Relaxed structures from a DFT study of these cases:
- interstitial C in NbSi2 (P6222)
- a neutral Nb vacancy in NbSi2 (P6222)
- C trapped at a vacancy of Nb in NbSi2 (P6222)
- a neutral Si vacancy in NbSi2 (P6222)
- C trapped at a vacancy of Si in NbSi2 (P6222)
- C migration by the interstitial mechanism in NbSi2 (P6222)

They can include metastable forms, forms that only their symmetry keeps from distorting, and reference structures, such as a clean host or a free molecule. Many lattices were held, and may come from another functional. Learned potentials proposed many of the starting structures, and made any amorphous part.

A supercell (1 C, 53 Nb and 108 Si atoms), relaxed in r2SCAN:
162
Lattice="0 0 13.1813 14.4181 0 0 -7.209 12.4864 0" pbc="T T T"
Si 1.364 0.613 1.125
Si 5.954 0.665 1.084
Si 10.751 0.655 1.101
Nb -1.191 2.073 1.105
Nb 3.624 2.101 1.058
Nb 8.419 2.08 1.097
Si 1.286 3.515 1.085
Si 6.071 3.505 1.094
Si 10.887 3.499 1.101
Si -1.264 4.813 1.097
Si 3.551 4.829 1.098
Si 8.351 4.822 1.097
Nb 1.2 6.245 1.098
Nb 6.006 6.247 1.095
Nb 10.813 6.237 1.104
Si -1.145 7.662 1.097
Si 3.658 7.666 1.098
Si 8.476 7.67 1.104
Si -3.669 8.988 1.102
Si 1.121 8.984 1.102
Si 5.941 8.975 1.089
Nb -5.991 10.401 1.069
Nb -1.226 10.411 1.107
Nb 3.599 10.41 1.1
Si 1.255 11.827 1.091
Si 6.044 11.841 1.067
Si -3.659 11.843 1.171
Si 0.323 1.497 3.108
Si 7.104 11.01 3.144
Si 4.758 1.268 3.26
Si 9.617 1.301 3.292
Si 7.195 2.836 3.286
Si 12.028 2.833 3.298
Si 2.449 2.86 3.303
Nb -0.001 4.166 3.288
Nb 4.81 4.17 3.299
Nb 9.611 4.163 3.294
Si -2.399 5.476 3.297
Si 2.403 5.475 3.292
Si 7.207 5.485 3.294
Si -0.007 7.002 3.295
Si 4.807 6.999 3.293
Si 9.612 7.027 3.296
Nb -2.402 8.309 3.291
Nb 2.396 8.319 3.295
Nb 7.207 8.317 3.302
Si -0.025 9.646 3.3
Si 4.785 9.624 3.295
Si -4.795 9.672 3.291
Si -2.457 11.22 3.311
Si 2.395 11.171 3.293
Nb -0.018 12.484 3.297
Nb 4.813 12.457 3.285
C 0.018 0.057 4.406
Si 3.585 0.674 5.411
Si 8.453 0.658 5.497
Nb 1.223 2.074 5.52
Nb 5.99 2.076 5.478
Nb 10.81 2.072 5.49
Si -1.256 3.499 5.491
Si 3.542 3.501 5.499
Si 8.34 3.498 5.488
Si 1.268 4.81 5.492
Si 6.068 4.824 5.491
Si 10.871 4.816 5.492
Nb -1.208 6.242 5.495
Nb 3.605 6.243 5.485
Nb 8.413 6.236 5.492
Si -3.666 7.66 5.489
Si 1.137 7.661 5.493
Si 5.943 7.682 5.497
Si -1.146 8.982 5.493
Si 3.662 8.979 5.495
Si 8.481 8.986 5.485
Nb -3.599 10.395 5.508
Nb 1.195 10.402 5.493
Nb 5.989 10.414 5.501
Si -1.254 11.815 5.498
Si 3.515 11.805 5.495
Si -5.718 11.878 5.536
Si 13.027 0.618 5.651
Si 10.727 0.649 7.703
Si 1.138 0.666 7.706
Si 5.936 0.663 7.686
Nb -1.192 2.087 7.705
Nb 3.611 2.085 7.687
Nb 8.405 2.076 7.687
Si 1.275 3.506 7.688
Si 6.068 3.5 7.682
Si 10.882 3.5 7.689
Si -1.265 4.819 7.689
Si 3.543 4.824 7.688
Si 8.349 4.817 7.688
Nb 1.196 6.237 7.688
Nb 6.007 6.244 7.686
Nb 10.813 6.24 7.684
Si -1.146 7.664 7.689
Si 3.662 7.661 7.688
Si 8.47 7.666 7.685
Si -3.674 8.983 7.693
Si 1.13 8.976 7.689
Si 5.933 8.978 7.686
Nb -1.203 10.405 7.695
Nb 3.599 10.396 7.691
Nb 8.394 10.409 7.677
Si -3.522 11.849 7.683
Si 1.255 11.821 7.69
Si 6.078 11.79 7.723
Nb 2.402 0 9.881
Nb 7.207 -0.001 9.885
Si 0.007 1.313 9.896
Si 4.799 1.316 9.89
Si 9.609 1.32 9.893
Si 2.403 2.841 9.888
Si 7.21 2.85 9.883
Si 12.01 2.847 9.892
Nb 0 4.157 9.881
Nb 4.808 4.162 9.883
Nb 9.613 4.159 9.885
Si -2.404 5.475 9.886
Si 2.404 5.475 9.883
Si 7.21 5.479 9.883
Si -0.005 7.008 9.885
Si 4.804 7.009 9.882
Si 9.61 7.01 9.884
Nb -2.407 8.325 9.885
Nb 2.4 8.324 9.885
Nb 7.207 8.327 9.882
Si -4.805 9.647 9.883
Si -0.003 9.636 9.889
Si 4.802 9.636 9.888
Si -2.413 11.17 9.884
Si 2.397 11.167 9.888
Si 7.223 11.165 9.902
Nb 4.808 12.483 9.887
Si 3.68 0.642 12.083
Si 8.471 0.657 12.082
Si 13.296 0.664 12.079
Nb 1.207 2.076 12.092
Nb 6.008 2.086 12.074
Nb 10.822 2.076 12.087
Si -1.256 3.5 12.084
Si 3.543 3.509 12.073
Si 8.349 3.505 12.082
Si 1.26 4.825 12.076
Si 6.068 4.823 12.079
Si 10.875 4.817 12.083
Nb -1.202 6.239 12.084
Nb 3.605 6.248 12.08
Nb 8.408 6.245 12.082
Si -3.665 7.663 12.086
Si 1.137 7.666 12.082
Si 5.948 7.666 12.075
Si -1.151 8.987 12.087
Si 3.662 8.982 12.081
Si 8.475 8.981 12.075
Nb -3.602 10.406 12.083
Nb 1.193 10.405 12.085
Nb 6.001 10.408 12.082
Si -6.074 11.834 12.078
Si -1.275 11.825 12.083
Si 3.539 11.826 12.081

A supercell (1 C, 54 Nb and 107 Si atoms), relaxed in r2SCAN:
162
Lattice="0 0 13.1813 14.4181 0 0 -7.209 12.4864 0" pbc="T T T"
Si 5.937 0.646 1.101
Si 10.752 0.654 1.093
Nb -1.152 2.072 1.094
Nb 3.666 2.115 1.11
Nb 8.415 2.08 1.098
Si 1.285 3.403 1.126
Si 6.077 3.502 1.1
Si 10.91 3.49 1.102
Si -1.247 4.811 1.102
Si 3.533 4.816 1.101
Si 8.357 4.818 1.098
Nb -3.6 6.243 1.093
Nb 1.2 6.232 1.099
Nb 6.008 6.241 1.096
Si -1.14 7.667 1.097
Si 3.662 7.659 1.099
Si 8.475 7.675 1.097
Si -3.678 8.995 1.101
Si 1.133 8.978 1.098
Si 5.945 8.964 1.098
Nb -1.217 10.406 1.096
Nb 3.607 10.406 1.095
Nb 8.386 10.406 1.096
Si 1.261 11.83 1.096
Si -3.642 11.893 1.098
Si 6.033 11.659 1.251
Nb 12.009 0.009 3.303
Si 0.049 1.324 3.27
Si 4.814 1.311 3.302
Si 9.614 1.316 3.295
Si 2.39 2.786 3.286
Si 7.214 2.841 3.298
Si 12.044 2.836 3.288
Nb 0.004 4.168 3.297
Nb 4.808 4.158 3.291
Nb 9.621 4.155 3.291
Si -2.396 5.475 3.294
Si 2.405 5.467 3.296
Si 7.215 5.474 3.293
Si 0 7.011 3.297
Si 4.807 7 3.293
Si 9.614 7.007 3.292
Nb -2.404 8.327 3.29
Nb 2.404 8.322 3.293
Nb 7.213 8.323 3.295
Si -4.806 9.641 3.288
Si 0 9.645 3.292
Si 4.803 9.626 3.299
Si -2.413 11.184 3.283
Si 2.409 11.176 3.293
Si 7.264 11.196 3.313
Nb -4.798 12.477 3.344
Nb 0.009 12.483 3.295
Si 3.664 0.668 5.495
Si 8.472 0.661 5.491
Si 13.299 0.682 5.462
Nb 1.206 2.088 5.508
Nb 6.012 2.082 5.496
Nb 10.818 2.082 5.485
Si -1.256 3.507 5.491
Si 3.539 3.502 5.487
Si 8.352 3.506 5.49
Si 1.268 4.823 5.495
Si 6.068 4.819 5.492
Si 10.879 4.822 5.487
Nb -1.199 6.247 5.495
Nb 3.605 6.246 5.494
Nb 8.412 6.245 5.49
Si -3.665 7.666 5.487
Si 1.141 7.668 5.492
Si 5.946 7.665 5.49
Si -1.141 8.987 5.49
Si 3.665 8.983 5.494
Si 8.473 8.983 5.49
Nb -3.605 10.415 5.485
Nb 1.202 10.407 5.49
Nb 6.01 10.409 5.478
Si -6.057 11.839 5.507
Si -1.263 11.827 5.491
Si 3.547 11.825 5.495
Si 1.135 0.652 7.677
Si 5.943 0.66 7.692
Si 10.745 0.662 7.677
Nb -1.202 2.082 7.686
Nb 3.602 2.083 7.697
Nb 8.409 2.083 7.688
Si 1.267 3.51 7.696
Si 6.067 3.505 7.692
Si 10.873 3.508 7.679
Si -1.261 4.82 7.686
Si 3.542 4.821 7.692
Si 8.346 4.821 7.688
Nb -3.603 6.245 7.688
Nb 1.2 6.245 7.691
Nb 6.009 6.245 7.689
Si -1.139 7.668 7.688
Si 3.668 7.667 7.69
Si 8.473 7.666 7.686
Si -3.664 8.985 7.683
Si 1.137 8.984 7.689
Si 5.945 8.983 7.681
Nb -1.204 10.406 7.692
Nb 3.606 10.406 7.687
Nb 8.409 10.404 7.689
Si -3.54 11.828 7.686
Si 1.261 11.829 7.687
Si 6.07 11.838 7.663
Nb 2.393 0.015 9.882
Nb 7.206 -0.001 9.889
Si 0.02 1.329 9.858
Si 4.797 1.313 9.898
Si 9.609 1.308 9.882
Si 2.391 2.842 9.9
Si 7.206 2.844 9.889
Si 12.006 2.864 9.87
Nb 0.004 4.163 9.89
Nb 4.8 4.159 9.893
Nb 9.612 4.161 9.884
Si -2.403 5.482 9.885
Si 2.398 5.479 9.894
Si 7.207 5.475 9.886
Si 0 7.01 9.888
Si 4.805 7.004 9.885
Si 9.61 7.005 9.885
Nb -2.406 8.325 9.884
Nb 2.402 8.325 9.887
Nb 7.205 8.323 9.884
Si -4.8 9.625 9.877
Si -0.003 9.64 9.887
Si 4.808 9.633 9.886
Si -2.409 11.18 9.89
Si 2.394 11.166 9.881
Si 7.191 11.16 9.861
Nb 4.793 12.466 9.859
Si 13.166 0.871 11.912
Si -5.956 11.675 11.992
Si 3.622 0.686 12.11
Si 8.464 0.658 12.083
Nb 1.157 2.065 12.081
Nb 6.001 2.082 12.089
Nb 10.814 2.077 12.079
Si -1.262 3.528 12.082
Si 3.525 3.503 12.085
Si 8.348 3.505 12.083
Si 1.268 4.795 12.098
Si 6.066 4.823 12.082
Si 10.87 4.821 12.083
Nb -1.204 6.243 12.084
Nb 3.604 6.244 12.085
Nb 8.413 6.241 12.084
Si -3.66 7.663 12.083
Si 1.142 7.663 12.086
Si 5.945 7.669 12.081
Si -1.143 8.985 12.081
Si 3.677 8.985 12.079
Si 8.47 8.967 12.076
Nb -3.597 10.404 12.084
Nb 1.196 10.406 12.084
Nb 6.021 10.411 12.071
Si -1.266 11.833 12.085
Si 3.539 11.822 12.075
C 14.372 0.012 13.139

A supercell (1 C, 54 Nb and 107 Si atoms), relaxed in r2SCAN:
162
Lattice="0 0 13.1813 14.4181 0 0 -7.209 12.4864 0" pbc="T T T"
C 1.035 0.496 0.914
Si 5.947 0.66 1.092
Si 10.762 0.651 1.092
Nb -1.139 2.069 1.085
Nb 3.578 2.06 1.094
Nb 8.417 2.081 1.097
Si 1.274 3.521 1.122
Si 6.075 3.504 1.097
Si 10.894 3.495 1.097
Si -1.257 4.815 1.1
Si 3.546 4.812 1.101
Si 8.353 4.82 1.097
Nb -3.602 6.241 1.098
Nb 1.209 6.24 1.1
Nb 6.011 6.244 1.097
Si -1.135 7.665 1.098
Si 3.672 7.666 1.097
Si 8.477 7.675 1.097
Si -3.665 8.983 1.095
Si 1.145 8.983 1.097
Si 5.947 8.99 1.1
Nb -1.198 10.406 1.095
Nb 3.606 10.403 1.095
Nb -5.989 10.455 1.11
Si -3.521 11.826 1.079
Si 1.269 11.83 1.097
Si 6.19 11.893 1.093
Nb 2.353 0.021 3.183
Nb 7.206 0 3.293
Si 0.003 1.315 3.298
Si 4.802 1.316 3.285
Si 9.618 1.312 3.291
Si 2.396 2.838 3.29
Si 7.209 2.843 3.293
Si 12.025 2.833 3.281
Nb 0 4.159 3.302
Nb 4.807 4.157 3.292
Nb 9.618 4.155 3.291
Si -2.401 5.474 3.296
Si 2.407 5.476 3.296
Si 7.212 5.476 3.293
Si 0 7.007 3.295
Si 4.808 7.007 3.295
Si 9.613 7.007 3.294
Nb -2.403 8.322 3.292
Nb 2.406 8.326 3.294
Nb 7.211 8.323 3.292
Si -4.805 9.642 3.289
Si -0.002 9.642 3.294
Si 4.812 9.647 3.29
Si -2.418 11.174 3.288
Si 2.405 11.171 3.292
Si 7.203 11.16 3.302
Nb 4.817 12.485 3.278
Si 3.639 0.655 5.458
Si 8.472 0.658 5.488
Si 13.279 0.666 5.482
Nb 1.2 2.084 5.495
Nb 6 2.077 5.487
Nb 10.814 2.081 5.489
Si -1.263 3.5 5.493
Si 3.542 3.499 5.49
Si 8.349 3.503 5.489
Si 1.26 4.819 5.496
Si 6.068 4.819 5.49
Si 10.874 4.818 5.491
Nb -1.201 6.243 5.494
Nb 3.605 6.243 5.494
Nb 8.411 6.242 5.491
Si -3.664 7.665 5.49
Si 1.143 7.665 5.491
Si 5.948 7.666 5.491
Si -1.143 8.983 5.489
Si 3.669 8.983 5.49
Si 8.474 8.983 5.488
Nb -3.608 10.407 5.487
Nb 1.202 10.405 5.489
Nb 6.013 10.408 5.491
Si -6.047 11.834 5.47
Si -1.269 11.828 5.486
Si 3.55 11.829 5.487
Si 1.14 0.654 7.692
Si 5.94 0.656 7.684
Si 10.752 0.658 7.683
Nb -1.197 2.079 7.692
Nb 3.6 2.076 7.688
Nb 8.409 2.079 7.686
Si 1.266 3.501 7.696
Si 6.066 3.501 7.688
Si 10.877 3.503 7.688
Si -1.262 4.817 7.692
Si 3.542 4.814 7.691
Si 8.348 4.819 7.688
Nb -3.604 6.243 7.688
Nb 1.202 6.241 7.691
Nb 6.007 6.241 7.689
Si -1.139 7.667 7.689
Si 3.668 7.667 7.69
Si 8.472 7.667 7.689
Si -3.669 8.984 7.688
Si 1.14 8.982 7.688
Si 5.949 8.983 7.692
Nb -6.008 10.408 7.682
Nb -1.204 10.405 7.686
Nb 3.609 10.407 7.686
Si -3.547 11.832 7.688
Si 1.264 11.828 7.685
Si 6.078 11.829 7.69
Nb 12.017 0 9.881
Si 0.011 1.325 9.907
Si 4.803 1.314 9.886
Si 9.613 1.314 9.884
Si 2.389 2.822 9.916
Si 7.209 2.845 9.886
Si 12.016 2.847 9.888
Nb -0.002 4.156 9.892
Nb 4.8 4.155 9.89
Nb 9.611 4.161 9.885
Si -2.402 5.478 9.887
Si 2.401 5.471 9.89
Si 7.209 5.476 9.887
Si 0 7.006 9.889
Si 4.807 7.008 9.887
Si 9.611 7.011 9.886
Nb -2.403 8.325 9.886
Nb 2.404 8.324 9.887
Nb 7.211 8.327 9.89
Si -4.81 9.645 9.889
Si 0.002 9.64 9.885
Si 4.81 9.643 9.887
Si -2.405 11.169 9.883
Si 2.404 11.171 9.884
Si 7.218 11.173 9.897
Nb -4.811 12.484 9.906
Nb 0 12.485 9.882
Si 3.681 0.653 12.083
Si 8.473 0.658 12.08
Si 13.245 0.66 12.065
Nb 6.008 2.083 12.083
Nb 10.815 2.081 12.084
Si -1.259 3.503 12.09
Si 3.542 3.497 12.091
Si 8.352 3.503 12.082
Si 1.258 4.809 12.086
Si 6.069 4.82 12.083
Si 10.875 4.819 12.083
Nb -1.203 6.241 12.084
Nb 3.605 6.236 12.084
Nb 8.411 6.248 12.085
Si -3.664 7.665 12.082
Si 1.143 7.66 12.083
Si 5.949 7.67 12.086
Si -1.14 8.981 12.082
Si 3.667 8.982 12.083
Si 8.469 8.996 12.095
Nb -3.601 10.404 12.08
Nb 1.206 10.403 12.083
Nb 6.014 10.412 12.094
Si -1.255 11.827 12.082
Si 3.552 11.825 12.084
Nb 1.193 2.023 12.197
Si -6.066 11.872 12.159
